We ran PBEsol ΔSCF on r2SCAN+rVV10 geometries on a surface Si atom (bonded to H and 2 Si, and to O of the adsorbate; 0.3 Å above the adsorbate-free surface's top heavy atom) beside reacted MoO2Cl2 (split into Cl2MoO (on H and Si) and O (on Si)) on Si(111), with one H on each top Si atom (coverage 0.87 per nm²) (remark: its lab check passed, but had no case like this; other products may be lower) and found that its Si 2p3/2 core-level binding energy (CLBE, from the surface's pre-adsorption vacuum level, aligned to one measured peak) is 104.96 eV and its ΔE<sub>B</sub>(Si 2p3/2) relative to the substrate line is 0.83 eV.
We ran r2SCAN ΔSCF on r2SCAN+rVV10 geometries on a surface Si atom (bonded to H, Si and 4 Ti; level with the adsorbate-free surface's top heavy atom) beside reacted HBr (split into Br (on Ti) and H (on Si and Ti)) on clean C54 TiSi<sub>2</sub>(001) surface (coverage 0.64 × 10¹⁴ cm⁻²) (remark: its lab check passed, but had no case like this; the thin slab distorts; the surface is metastable, as it has a lower form; other products may be lower) and found that its Si 2p3/2 core-level binding energy relative to E<sub>F</sub> (calibrated against one experimental peak) is 99.50 eV, its ΔE<sub>B</sub>(Si 2p3/2) relative to the substrate line is 0.52 eV, its initial-state contribution to the Si 2p3/2 core-level shift relative to the substrate peak is 0.62 eV and its final-state (screening) contribution to the Si 2p3/2 binding energy shift from the substrate line is -0.10 eV.
We ran PBEsol ΔSCF on r2SCAN+rVV10 geometries on a surface Si atom (bonded to H and 3 O; 0.5 Å below the surface's top heavy atom; one of 4 alike) of α-cristobalite SiO2(101) with 4.9 Si-H per nm² (remark: its lab check passed, but had no case like this) and found that its Si 2p3/2 XPS binding energy on the vacuum scale with single-line experimental calibration is 107.81 eV and its ΔE<sub>B</sub>(Si 2p3/2) relative to the substrate line is -0.33 eV.
When a surface Si atom (bonded to 3 Co and 3 Si, and to F of the adsorbate; 0.1 Å below the adsorbate-free surface's top heavy atom; one of 2 alike) beside reacted XeF2 (split into Xe (with no bond to the surface) and 2 × F (on Si)) on CoSi<sub>2</sub>(111) (bare, Si-Co-Si termination) (coverage 0.91 × 10¹⁴ cm⁻²) is calculated with PBEsol ΔSCF on r2SCAN+rVV10 geometries (remark: its lab check passed, but had no case like this; other products may be lower), the Si 2p3/2 core-level binding energy relative to E<sub>F</sub> (calibrated against one experimental peak) is 99.91 eV and the ΔE<sub>B</sub>(Si 2p3/2) relative to the substrate line is 0.33 eV.
We ran r2SCAN ΔSCF on r2SCAN+rVV10 geometries on a surface Si atom (bonded to H, 4 Ni and Si; 0.1 Å above the adsorbate-free surface's top heavy atom; one of 2 alike) beside reacted Si2H6 (split into H4Si2 (on Ni) and 2 × H (on Si)) on pristine NiSi(010) in the Pnma setting with b as the smallest lattice parameter (coverage 0.89 × 10¹⁴ cm⁻²) (remark: its lab check passed, but had no case like this; the thin slab distorts; the surface is metastable, as it has a lower form; other products may be lower) and found that its Si 2p3/2 core-level binding energy relative to E<sub>F</sub> (calibrated against one experimental peak) is 99.19 eV, its ΔE<sub>B</sub>(Si 2p3/2) relative to the substrate line is -0.38 eV, its initial-state contribution to the Si 2p3/2 core-level shift relative to the substrate peak is -0.46 eV and its final-state (screening) contribution to the Si 2p3/2 binding energy shift from the substrate line is 0.08 eV.
We ran PBEsol ΔSCF on r2SCAN+rVV10 geometries on a Si atom (bonded to 2 N and 2 C) of intact adsorbed SiMe2(NMe2)2 on bare m-HfO<sub>2</sub>(-111) surface (coverage 0.76 × 10¹⁴ cm⁻²) (remark: its lab check passed, but had no case like this; at best metastable, as a reacted form is lower) and found that its Si 2p3/2 core-level binding energy (CLBE, from the surface's pre-adsorption vacuum level, aligned to one measured peak) is 106.71 eV.